P4/nmm BaHfN2(001) with a Fm-3m Cu(100) overlayer, lattice match 2 | r²SCAN+rVV10 with HSE06 band edges (remark: this method failed a lab check: a barrier's change between two metals on one substrate) | Schottky barrier Φ_n 1.78 eV | Schottky barrier Φ_p 0.357 eV
I4/mmm WSi2(110) on R3m BaTiO3(11-20) | r²SCAN+rVV10 with HSE06 band edges (remark: this method failed a lab check: a barrier's change between two metals on one substrate) | Schottky barrier Φ_n 0.261 eV | Schottky barrier Φ_p 3.41 eV
Ia-3 Sc2O3(110) with a Fm-3m Ag(110) overlayer | r²SCAN+rVV10 with HSE06 band edges (remark: this method failed a lab check: a barrier's change between two metals on one substrate) | Schottky barrier Φ_n 2.24 eV | Schottky barrier Φ_p 3.45 eV
Fm-3m MgO(100) with a Pm-3m Cu3Au(100) overlayer | r²SCAN+rVV10 with HSE06 band edges (remark: this method failed a lab check: a barrier's change between two metals on one substrate) | Schottky barrier Φ_n 2.96 eV | Schottky barrier Φ_p 3.73 eV
Pmn21 Cu3PSe4(110) with a Pm-3m ZrRu(100) overlayer | r²SCAN+rVV10 with HSE06 band edges (remark: this method failed a lab check: a barrier's change between two metals on one substrate) | Schottky barrier Φ_n 0.305 eV | Schottky barrier Φ_p 0.767 eV
HfO2(001) (tetragonal zirconia type) with an In(101) overlayer | r²SCAN+rVV10 with HSE06 band edges | Schottky barrier Φ_n 1.32 eV
TiS3 monolayer in contact with NbC(100) | r²SCAN+rVV10 with HSE06 band edges (remark: the sheet didn't stay whole; this method failed a lab check: a barrier's change between two contacts, against spectra) | Schottky barrier Φ_n 0.107 eV | Schottky barrier Φ_p 1.01 eV
P63/mmc BN(0001) with a Fd-3m LuIr2(111) overlayer | r²SCAN+rVV10 with HSE06 band edges (remark: this method failed a lab check: a barrier's change between two metals on one substrate) | Schottky barrier Φ_n 1.96 eV | Schottky barrier Φ_p 3.56 eV